With PBEsol, we obtain for N6 Zn1 (space group C2, monoclinic) (-2% biaxial strain in the (001) plane) (remark: doubtful) an electron effective mass of 1.21 electron masses.